DFT results

Q: What does r²SCAN give for Pb$_{3}$S$_{4}$Se$_{2}$Sn$_{3}$ [P3m1] (remark: without LO-TO splitting)?
A: The highest zone-center phonon is 234 cm-1.

Q: What does r²SCAN give for cadmium lead bismuth arsenide (Cd$_{2}$Pb$_{2}$BiAs$_{3}$) [C2] (remark: without LO-TO splitting)?
A: The highest zone-center phonon is 193 cm-1.

Task: estimate the MACE-MPA-0 (machine-learned potential) result for cesium potassium cadmium oxide (CsKCdO$_{2}$) [C2/m] (remark: without LO-TO splitting).
Answer: highest zone-center phonon 395 cm-1

Q: What does PBEsol give for Pb2SiS4 [P21/m] (remark: without LO-TO splitting)?
A: The highest zone-center phonon is 530 cm-1.

Q: What does PET-OMat-S (machine-learned potential) give for the Mg-Cu-In compound Mg$_{2}$CuIn [Cmmm] (remark: without LO-TO splitting)?
A: The highest zone-center phonon is 305 cm-1.

Task: estimate the SevenNet-0 (machine-learned potential) result for BiO$_{6}$SbSr$_{2}$ [R$\bar{3}$] (remark: without LO-TO splitting).
Answer: highest zone-center phonon 641 cm-1

Task: estimate the HISS result for the Rh-Sn compound RhSn$_{2}$ [I4/mcm] (remark: without LO-TO splitting).
Answer: highest zone-center phonon 245 cm-1

Q: What does r²SCAN give for BGaInP$_{3}$ [P6$_{3}$mc] (-3% biaxial strain in (0001), no Poisson relaxation) (remark: without LO-TO splitting)?
A: The highest zone-center phonon is 720 cm-1.

Task: estimate the r²SCAN result for ordered Mg$_{0.25}$Hg$_{0.125}$Zn$_{0.625}$S [P3m1] (remark: without LO-TO splitting).
Answer: highest zone-center phonon 419 cm-1

Q: What does LDA give for Cl$_{4}$InOOs [C2/m] (remark: without LO-TO splitting)?
A: The highest zone-center phonon is 907 cm-1.

Task: estimate the PBEsol result for HfZrB4 [Pmmm] (remark: without LO-TO splitting).
Answer: highest zone-center phonon 813 cm-1

Task: estimate the BEEF-vdW result for Cs2AgAuTe2 [P-6m2] (remark: without LO-TO splitting).
Answer: highest zone-center phonon 116 cm-1

Task: estimate the PET-OMat-S (machine-learned potential) result for the Ag-Zn-Ga compound Ag$_{4}$Zn$_{2}$Ga [Cmmm] (remark: without LO-TO splitting).
Answer: highest zone-center phonon 188 cm-1

Task: estimate the PET-OMAD-S (machine-learned potential) result for ordered In$_{0.5}$Al$_{0.5}$O [P6$_{3}$/mmc] (remark: without LO-TO splitting).
Answer: highest zone-center phonon 669 cm-1

Task: estimate the SevenNet-l3i5 (machine-learned potential) result for Heusler Fe$_{2}$GeMn (remark: without LO-TO splitting).
Answer: highest zone-center phonon 251 cm-1

Q: What does PBEsol give for ordered MgS$_{0.2}$Se$_{0.8}$ [R3m] (remark: without LO-TO splitting)?
A: The highest zone-center phonon is 368 cm-1.

Q: What does PBEsol give for Ba$_{2}$F$_{2}$GeTe$_{2}$ [P$\bar{4}$m2] (remark: without LO-TO splitting)?
A: The highest zone-center phonon is 247 cm-1.

Task: estimate the PET-OMat-S (machine-learned potential) result for the La-Ni-Cu compound LaNi$_{3}$Cu$_{2}$ [P6/mmm] (biaxially strained by -1.2% in the (0001) plane) (remark: without LO-TO splitting).
Answer: highest zone-center phonon 286 cm-1

Q: What does PBEsol give for K3OI [Pm-3m] (remark: without LO-TO splitting)?
A: The highest zone-center phonon is 215 cm-1.

Task: estimate the PBEsol result for K4TeSe [P4/mmm] (remark: without LO-TO splitting).
Answer: highest zone-center phonon 145 cm-1

Task: estimate the SevenNet-l3i5 (machine-learned potential) result for vanadium ruthenium cobalt silicide (VRuCoSi$_{3}$) [R3m] (pressurized to 3 GPa) (remark: without LO-TO splitting).
Answer: highest zone-center phonon 343 cm-1

Task: estimate the HSE06+D3(BJ) result for MgAcGeBr [R-3m] (at 1 GPa) (remark: without LO-TO splitting).
Answer: highest zone-center phonon 295 cm-1

Q: What does r²SCAN give for Ca₄As₂BrI [R3̄m, No. 166] (+4.5% shear, axes [112̄0] and [11̄00]) (remark: without LO-TO splitting)?
A: The highest zone-center phonon is 240 cm-1.

Q: What does HSE03 give for C$_{2}$SiZr$_{3}$ [P6$_{3}$/mmc] (remark: without LO-TO splitting)?
A: The highest zone-center phonon is 621 cm-1.